DFT results

| formula | case | theory | remark | result |
|---|---|---|---|---|
| amorphous In-Ga-Zn oxide (In:Ga:Zn = 10:1:1) | In atom (with a share of the trapped electrons; neighbours O at 2.07, 2.15 and 2.34 Å; H at 2.00 Å; nearest metal In at 2.92 Å; 1.66 Å from the defect) at an O vacancy with one H 2.1 Å away (charge -1; as H on metal; the missing O was bonded to 3 In and 1 Zn; the metals nearest to the vacant site are In at 1.6 Å, In at 1.8 Å, Zn at 2.4 Å, In at 2.8 Å and In at 3.5 Å) | r2SCAN | such values missed their lab check, which had only other elements; a learned potential made the glass; it may ionize in a larger cell; metals trap two of the electrons, and in HSE06 such forms are almost never as stable as charge +1 | ¹¹⁵In nuclear quadrupole coupling constant (C_Q) -180 MHz; quadrupolar asymmetry parameter η_Q 0.56 |
| amorphous InGaZnO_x (In/Ga/Zn molar ratio 2/1/2) | In atom (bonded to 4 O; to 5 O without the defect; 3.54 Å from the defect) at an O vacancy holding two H (charge +2; as one H on metal and a hydroxyl; the missing O was bonded to 1 In, 1 Ga and 1 Zn; nearest metals Ga at 1.7 Å, In at 2.3 Å, Zn at 2.4 Å, In at 3.3 Å and Zn at 3.4 Å) | r2SCAN | such values missed their lab check, which had only other elements; a learned potential made the glass | ¹¹⁵In nuclear quadrupole coupling constant (C_Q) 276 MHz; quadrupolar asymmetry parameter η_Q 0.37 |
| amorphous In-Ga-Zn oxide (In:Ga:Zn = 4:2:3) | In atom (with a share of the trapped electrons; neighbours O at 2.05, 2.16, 2.20, 2.31 and 2.42 Å; nearest metal Zn at 2.98 Å; 2.14 Å from the defect) at an O vacancy with one H 3.4 Å away (charge -1; as H on metal; the missing O was bonded to 1 In, 1 Ga and 2 Zn; the metals nearest to the vacant site are In at 1.4 Å, In at 2.1 Å, In at 2.1 Å, Zn at 3.0 Å and Ga at 3.4 Å) | HSE06 on r2SCAN geometries | such values missed their lab check, which had only other elements; a learned potential made the glass; metals trap two of the electrons, and in HSE06 such forms are almost never as stable as charge +1 | ¹¹⁵In nuclear quadrupole coupling constant (C_Q) -227 MHz; quadrupolar asymmetry parameter η_Q 0.34 |
| amorphous ternary oxide containing indium and gallium in a mole ratio of 3 to 1 | In atom (bonded to 6 O at 2.09 to 2.38 Å) (the higher in coupling of 2 such), sample 8, generated by quenching, no defect introduced | HSE06 on r2SCAN geometries | such values missed their lab check, which had only other elements; a learned potential made the glass | ¹¹⁵In nuclear quadrupole coupling constant (C_Q) -163 MHz |
| amorphous ternary oxide containing indium and zinc in a mole ratio of 2 to 1 | In atom (bonded to 5 O; to 4 O without the defect; 2.83 Å from the defect) at interstitial H (charge -1; as a hydroxyl; nearest metals In at 2.6 Å, In at 2.8 Å, In at 2.8 Å, In at 2.8 Å and In at 3.2 Å) | LAK on r2SCAN geometries | such values missed their lab check, which had only other elements; a learned potential made the glass; it may ionize in a larger cell; metals trap two of the electrons, and in HSE06 such forms are almost never as stable as charge +1; includes a lasting rearrangement of the glass | ¹¹⁵In nuclear quadrupole coupling constant (C_Q) -238 MHz |
| amorphous In-Ga oxide (In:Ga = 1:2) | In atom (with a share of the trapped electrons; neighbours O at 2.09, 2.13, 2.15, 2.59 and 2.64 Å; nearest metal Ga at 2.57 Å; 3.07 Å from the defect) at an O vacancy holding one H (charge -1; as H on metal; the missing O was bonded to 1 In and 3 Ga; nearest metals Ga at 1.4 Å, Ga at 2.0 Å, Ga at 2.3 Å, In at 3.1 Å and Ga at 3.3 Å) | LAK on r2SCAN geometries | such values missed their lab check, which had only other elements; a learned potential made the glass; metals trap two of the electrons, and in HSE06 such forms are almost never as stable as charge +1 | ¹¹⁵In nuclear quadrupole coupling constant (C_Q) 380 MHz; quadrupolar asymmetry parameter η_Q 0.57 |
| amorphous ternary oxide containing indium and zinc in a mole ratio of 1 to 2 | In atom (bonded to 5 O; 3.11 Å from the defect) at interstitial H (charge -1; as a hydroxyl; nearest metals Zn at 2.5 Å, In at 2.8 Å, Zn at 2.9 Å, Zn at 3.1 Å and In at 3.1 Å) | HSE06 on r2SCAN geometries | such values missed their lab check, which had only other elements; a learned potential made the glass; it may ionize in a larger cell; metals trap two of the electrons, and in HSE06 such forms are almost never as stable as charge +1 | ¹¹⁵In nuclear quadrupole coupling constant (C_Q) 87 MHz |
| amorphous InGaZnO_x (In/Ga/Zn molar ratio 4/1/1) | In atom (bonded to 6 O; 3.68 Å from the defect) at an O vacancy (charge +2; the missing O was bonded to 4 In; nearest metals In at 2.2 Å, In at 2.4 Å, In at 2.5 Å, In at 2.7 Å and In at 3.6 Å) | HSE06 on r2SCAN geometries | such values missed their lab check, which had only other elements; a learned potential made the glass | ¹¹⁵In nuclear quadrupole coupling constant (C_Q) -93 MHz |
| amorphous ternary oxide containing indium and gallium in a mole ratio of 2 to 1 | In atom (bonded to 6 O; to 5 O without the defect; 3.72 Å from the defect) at an O vacancy with one H 4.4 Å away (charge +1; as H on metal; the missing O was bonded to 1 In and 2 Ga; the metals nearest to the vacant site are Ga at 2.1 Å, Ga at 2.5 Å, In at 2.7 Å, In at 3.1 Å and Ga at 3.2 Å) | LAK on r2SCAN geometries | such values missed their lab check, which had only other elements; a learned potential made the glass | ¹¹⁵In nuclear quadrupole coupling constant (C_Q) -190 MHz |
| glassy InGaZnO4 | In atom (with a share of the trapped electrons; neighbours O at 2.23, 2.23, 2.25 and 2.41 Å; nearest metal In at 2.98 Å; 1.84 Å from the defect) at an O vacancy holding one H (charge -1; as H on metal; the missing O was bonded to 3 In; nearest metals In at 1.7 Å, In at 1.8 Å, In at 2.2 Å, Zn at 3.1 Å and In at 3.2 Å) | r2SCAN | such values missed their lab check, which had only other elements; a learned potential made the glass; it may ionize in a larger cell; metals trap two of the electrons, and in HSE06 such forms are almost never as stable as charge +1; the sign means little, as η is near 1 | ¹¹⁵In nuclear quadrupole coupling constant (C_Q) -124 MHz; quadrupolar asymmetry parameter η_Q 0.90 |
| amorphous ternary oxide containing indium and gallium in a mole ratio of 1 to 5 | In atom (with a share of the trapped electrons; neighbours O at 2.11, 2.13, 2.18, 2.42 and 2.43 Å; nearest metal Ga at 2.63 Å; 3.1 Å from the defect) at interstitial H (charge -1; as a hydroxyl; nearest metals Ga at 2.5 Å, Ga at 2.5 Å, Ga at 2.6 Å, Ga at 2.6 Å and Ga at 2.9 Å) | r2SCAN | such values missed their lab check, which had only other elements; a learned potential made the glass; metals trap two of the electrons, and in HSE06 such forms are almost never as stable as charge +1; includes a lasting rearrangement of the glass | ¹¹⁵In nuclear quadrupole coupling constant (C_Q) 360 MHz; quadrupolar asymmetry parameter η_Q 0.53 |
| amorphous InGaZnO_x (In/Ga/Zn molar ratio 2/1/3) | In atom (bonded to 6 O; 3.99 Å from the defect) at an O vacancy (charge 0; the missing O was bonded to 1 In and 3 Zn; nearest metals In at 1.4 Å, Zn at 1.9 Å, Zn at 2.0 Å, Zn at 2.2 Å and Zn at 3.2 Å) | r2SCAN | such values missed their lab check, which had only other elements; a learned potential made the glass | ¹¹⁵In nuclear quadrupole coupling constant (C_Q) 130 MHz; quadrupolar asymmetry parameter η_Q 0.42 |